Simulation summary

At the DFT-PBEsol level, VSi3C4 [P3m1] shows a net magnetic moment μ of 0.06 μB per atom.
According to revTPSS, C1 Hf2 N1 [P4/mmm] (under biaxial strain of -1.6% in the (001) plane) (remark: doubtful) has an E_strain of 13.47 meV/atom.